Formula, Space group, Functional, Shear modulus [GPa], Young's modulus [GPa]
TlGdW2O8, #15, r²SCAN+U, 44, 117